DFT results

Task: estimate the r2SCAN result for Li (Fm-3m).
Answer: Bader partial charge averaged over Li sites 0.83 e

Q: What does r²SCAN+U+rVV10 give for tetragonal Rb₃Mn₂Br₂Cl₅ (I4/mmm, #139)?
A: The Bader partial charge averaged over Rb sites is 0.87 e, the Bader partial charge averaged over Mn sites is 1.44 e, the Bader partial charge averaged over Br sites is -0.78 e and the Bader partial charge averaged over Cl sites is -0.79 e.

Q: What does r2SCAN give for monoclinic Ag₅F₆ (C2/m, #12)?
A: The Bader partial charge averaged over Ag sites is 0.86 e and the Bader partial charge averaged over F sites is -0.71 e.

Q: What does r2SCAN give for hexagonal CaAuIn (P6₃/mmc, #194)?
A: The Bader partial charge averaged over Ca sites is 1.40 e, the Bader partial charge averaged over Au sites is -1.39 e and the Bader partial charge averaged over In sites is -0.01 e.

Q: What does r2SCAN give for VRh4Al5 (P4/mmm)?
A: The Bader partial charge averaged over V sites is 0.05 e, the Bader partial charge averaged over Rh sites is -2.17 e and the Bader partial charge averaged over Al sites is 1.72 e.

Q: What does r2SCAN give for cubic PdCr₂S₄ (Fd3̄m, #227)?
A: The Bader partial charge averaged over Pd sites is 0.39 e, the Bader partial charge averaged over Cr sites is 1.38 e and the Bader partial charge averaged over S sites is -0.79 e.

Task: estimate the r2SCAN result for tetragonal Y₅PSe₄ (I4/mmm, #139).
Answer: Bader partial charge averaged over Y sites 1.72 e, Bader partial charge averaged over P sites -2.10 e and Bader partial charge averaged over Se sites -1.62 e

Task: estimate the r2SCAN result for monoclinic Pd₈AsS₂ (C2/m, #12).
Answer: Bader partial charge averaged over Pd sites 0.07 e, Bader partial charge averaged over As sites 0.20 e and Bader partial charge averaged over S sites -0.36 e